Computed values

r²SCAN predicts that Li₂BeCl₄ in #70 has a formation energy from the elements of -1.87 eV/atom. In experiments on Li2BeCl4 (phase not stated), the formation enthalpy is -1320 kJ/mol (298 K).
r2SCAN+rVV10 predicts that cobalt(II) sulfide in #216 has a formation energy from the elements of -0.49 eV/atom. In the lab, CoS (P63/mmc) shows a formation enthalpy of -0.419 eV/atom (298 K).
r²SCAN predicts that Co₂Pd₂GaAs in #38 has a formation energy from the elements of -0.21 eV/atom.
r²SCAN predicts that Ti₇Mn₈ZnH₂ in #65 has a formation energy from the elements of -0.14 eV/atom.
r2SCAN+U predicts that K₄Fe₃GaO₈ in #14 has a formation energy from the elements of -1.85 eV/atom.
r2SCAN+rVV10 gives Lu₂SnO₄ in #15 a formation energy from the elements of -3.08 eV/atom.
r2SCAN+U predicts that LaTi₇O₁₂ in #1 has a formation energy from the elements of -3.20 eV/atom.
rev-vdW-DF2 gives C₄₂H₂₂O₂N₆S₈ in #2 a formation energy from the elements of 0.07 eV/atom.
r2SCAN+rVV10 gives BiZn2RhO5 in Cm a formation energy from the elements of -1.33 eV/atom.
r²SCAN gives BaSrGa₂Se₅ in #61 a formation energy from the elements of -1.50 eV/atom.
r²SCAN gives SrSnNbN₃ in #129 a formation energy from the elements of -0.86 eV/atom.
r2SCAN+U gives Cu₃BeO₄ in #131 a formation energy from the elements of -1.35 eV/atom.
r2SCAN+rVV10 predicts that YC₃N₅ in #10 has a formation energy from the elements of -0.52 eV/atom.
r²SCAN predicts that V₃MnGa₂N₂ in #194 has a formation energy from the elements of -0.76 eV/atom.
r²SCAN gives Cu₂Ga₅O₂N in #160 a formation energy from the elements of -0.72 eV/atom.
r²SCAN predicts that Fe₂MnSn in #63 has a formation energy from the elements of 0.04 eV/atom.